LAK on r²SCAN geometries gives a Zn atom (bonded to 4 O and 1 H; to 4 O without the defect; 1.99 Å from the defect) at interstitial H (charge -1; as H on metal; nearest metals In at 1.8 Å, Zn at 2.0 Å, Zn at 2.5 Å, Ga at 3.2 Å and Zn at 3.2 Å) in amorphous InGaZnO4 (cooled at 270 K/ps) (remark: such values missed their lab check; a learned potential made the glass; usually not the lowest form at this charge; includes a lasting rearrangement of the glass) a ⁶⁷Zn NQCC (C_Q) of 27.6 MHz.